Calculated properties

compound; space group; system; theory; remark; mean density of states in a window of roughly ±0.2 eV centred on EF [states/eV per atom]
BiCu; Pmma, no. 51; +2% biaxial strain in the (001) plane, other dimensions held; LDA; doubtful; 0.355